First-principles data

PBEsol on r²SCAN geometries predicts that Y on Al's site (3.6 Å into the amorphous Al2O3 from the electrode's outer plane; nearest its centre are Y at 0.0 Å, O at 2.2 Å and O at 2.3 Å) in a stack of TiN(001)/a-Al₂O₃/TiN(001) MIM structure with 5.2 added oxygen atoms per nm² (remark: atoms' shifts narrowly missed their lab check; one small model of the interface; the stack has a lower, rebuilt form; includes a wider rearrangement of the stack; atoms move off their sites) has an initial-state shift in the 2p binding energy of one aluminum atom caused by the defect centered 3.4 Å away of 0.02 eV, an initial-state Al 2p core-electron binding energy shift (ΔCEBE) induced by the defect on one atom lying 3.5 Å from its centre, the lower in value of 2 classes at that radius of -0.10 eV and an initial-state Al 2p BE shift due to the defect for the atom with the higher of 2 distinct values 3.5 Å from its center of 0.68 eV.
PBEsol on HSE06 geometries predicts that interstitial H (charge +1; 5.1 Å into the amorphous Al2O3 from the interface; nearest its centre are H at 0.0 Å, O at 1.0 Å and O at 1.5 Å) in a stack of amorphous Al₂O₃/amorphous SiO₂ heterostructure (remark: atoms' shifts narrowly missed their lab check; one small model of the interface; includes a wider rearrangement of the stack) has an initial-state Al 2p BE shift due to the defect for the atom with the higher of 2 distinct values 2.6 Å from its center of 1.05 eV, an initial-state shift in the 1s binding energy of one oxygen atom caused by the defect centered 2.6 Å away of 0.65 eV, an initial-state shift in the 1s binding energy of one oxygen atom caused by the defect centered 2.7 Å away of 0.65 eV, an initial-state shift in the 1s binding energy of one oxygen atom caused by the defect centered 2.9 Å away of 0.74 eV, an initial-state shift in the 1s binding energy of one oxygen atom caused by the defect centered 3.0 Å away of 0.42 eV and an initial-state O 1s core-electron binding energy shift (ΔCEBE) induced by the defect on one atom lying 3.1 Å from its centre, the lower in value of 2 classes at that radius of 0.35 eV.
PBEsol on r²SCAN geometries predicts that Si on Al's site (2.9 Å into the amorphous Al2O3 from the electrode's outer plane; nearest its centre are Si at 0.0 Å, O at 1.6 Å and O at 1.6 Å) in a stack of Mo(110)/a-Al₂O₃/Mo(110) MIM structure with 6.2 added oxygen atoms per nm² (remark: atoms' shifts narrowly missed their lab check; one small model of the interface; the stack has a lower, rebuilt form; includes a wider rearrangement of the stack) has an initial-state Al 2p BE shift due to the defect for the atom with the higher of 2 distinct values 3.1 Å from its center of 0.65 eV, an initial-state shift in the 1s binding energy of one oxygen atom caused by the defect centered 3.1 Å away of 0.29 eV, an initial-state shift in the 3d binding energy of one molybdenum atom caused by the defect centered 3.3 Å away of 0.03 eV, an initial-state shift in the 2p binding energy of one aluminum atom caused by the defect centered 3.3 Å away of 0.12 eV, an initial-state shift in the 1s binding energy of one oxygen atom caused by the defect centered 3.3 Å away of -0.20 eV and an initial-state shift in the 1s binding energy of one oxygen atom caused by the defect centered 3.4 Å away of 0.07 eV.
PBEsol on HSE06 geometries predicts that interstitial H (charge -1; 2.3 Å into the amorphous Al2O3 from the interface; nearest its centre are H at 0.0 Å, Al at 1.7 Å and Al at 1.7 Å) in a stack of o-Hf₀.₅Zr₀.₅O₂(100)/a-Al₂O₃ heterostructure (remark: atoms' shifts narrowly missed their lab check; one small model of the interface; the alloy is an ordered stand-in; includes a wider rearrangement of the stack; atoms move off their sites) has an initial-state Al 2p core-electron binding energy shift (ΔCEBE) induced by the defect on one atom lying 1.7 Å from its centre, the lower in value of 2 classes at that radius of -0.48 eV, an initial-state Al 2p BE shift due to the defect for the atom with the higher of 2 distinct values 1.7 Å from its center of -0.29 eV, an initial-state O 1s core-electron binding energy shift (ΔCEBE) induced by the defect on one atom lying 2.4 Å from its centre, the lower in value of 2 classes at that radius of -0.88 eV, an initial-state O 1s BE shift due to the defect for the atom with the higher of 2 distinct values 2.4 Å from its center of -0.15 eV, an initial-state O 1s core-electron binding energy shift (ΔCEBE) induced by the defect on one atom lying 2.5 Å from its centre, the lower in value of 2 classes at that radius of -0.40 eV and an initial-state O 1s BE shift due to the defect for the atom with the higher of 2 distinct values 2.5 Å from its center of -0.33 eV.
PBEsol on HSE06 geometries gives an O vacancy (charge +2; 4.2 Å into the amorphous Al2O3 from the interface; nearest its centre are O at 1.9 Å, Al at 2.1 Å and Al at 2.3 Å) in a stack of amorphous Al₂O₃/amorphous In₃GaZn₂O₈ heterostructure (remark: atoms' shifts narrowly missed their lab check; one small model of the interface; includes a wider rearrangement of the stack) an initial-state shift in the 2p binding energy of one aluminum atom caused by the defect centered 3.1 Å away of 0.29 eV, an initial-state Al 2p core-electron binding energy shift (ΔCEBE) induced by the defect on one atom lying 3.2 Å from its centre, the lower in value of 2 classes at that radius of -0.11 eV, an initial-state Al 2p BE shift due to the defect for the atom with the higher of 2 distinct values 3.2 Å from its center of 0.12 eV, an initial-state O 1s core-electron binding energy shift (ΔCEBE) induced by the defect on one atom lying 3.4 Å from its centre, the lower in value of 2 classes at that radius of -0.43 eV and an initial-state O 1s BE shift due to the defect for the atom with the higher of 2 distinct values 3.4 Å from its center of 0.30 eV.
PBEsol on HSE06 geometries predicts that an O vacancy (charge 0; 0.3 Å into the amorphous Al2O3 from the interface; nearest its centre are Al at 1.6 Å, Hf at 1.8 Å and Hf at 2.1 Å) in a stack of amorphous HfO₂/amorphous Al₂O₃ heterostructure (remark: atoms' shifts narrowly missed their lab check; one small model of the interface) has an initial-state shift in the 2p binding energy of one aluminum atom caused by the defect centered 1.6 Å away of -0.02 eV, an initial-state shift in the 4f binding energy of one hafnium atom caused by the defect centered 1.8 Å away of -0.04 eV, an initial-state shift in the 4f binding energy of one hafnium atom caused by the defect centered 2.1 Å away of -0.23 eV, a defect-induced ΔE_B(O 1s) (initial state, one atom 2.4 Å from the defect center, 3rd highest of 3 distinct values there) of 0.02 eV, a defect-induced initial-state O 1s binding-energy shift for one atom 2.4 Å from the defect center (2nd highest value among 3 site types at that distance) of 0.26 eV and a defect-induced O 1s core-level binding energy shift (initial-state approximation, single atom at 2.4 Å from the defect centre, highest-valued of 3 groups there) of 0.44 eV.
PBEsol on r²SCAN geometries predicts that interstitial H (4.1 Å into the electrode from the electrode's outer plane; nearest its centre are H at 0.0 Å, Al at 1.9 Å and Ti at 2.0 Å) in a stack of monoclinic HfO2(001) between Ti3AlC(001) electrodes (remark: atoms' shifts narrowly missed their lab check; one small model of the interface; the stack's own moments are left out) has an initial-state shift in the 2p binding energy of one aluminum atom caused by the defect centered 1.9 Å away of 0.31 eV, an initial-state ΔBE(Ti 2p) due to the defect (avg. of 2 atoms, 2.0 Å from defect center) of -0.01 eV, an initial-state shift in the 2p binding energy of one titanium atom caused by the defect centered 2.1 Å away of -0.03 eV, an initial-state shift in the 2p binding energy of one titanium atom caused by the defect centered 2.2 Å away of -0.03 eV, an initial-state shift in the 2p binding energy of one aluminum atom caused by the defect centered 2.3 Å away of 0.19 eV and an initial-state ΔBE(C 1s) due to the defect (avg. of 4 atoms, 2.9 Å from defect center) of 0.03 eV.